First-principles data

Q: What does mBEEF give for In3BiTe4 (space group I4/mmm) (remark: doubtful: it includes the strain energy of another functional's geometry)?
A: The formation enthalpy is -0.25 eV per atom.